Q: What does DFT-PBEsol give for LaPd3Ni2 (space group P6/mmm)?
A: The elastic tensor component C33 is 257.6 GPa, the elastic tensor component C44 is 65.95 GPa, the νH is 0.323, the polycrystalline longitudinal elastic wave velocity vl is 4.897 km/s, the polycrystalline shear wave velocity is 2.503 km/s and the Debye temperature derived from elastic moduli is 329.4 K.

Q: What does DFT-PBEsol give for tetragonal ScCrC2 (space group No. 129)?
A: The elastic tensor component C33 is 490.6 GPa, the elastic tensor component C44 is 62.08 GPa, the νH is 0.328, the polycrystalline longitudinal elastic wave velocity vl is 8.021 km/s, the polycrystalline shear wave velocity is 4.058 km/s and the Debye temperature derived from elastic moduli is 624.6 K.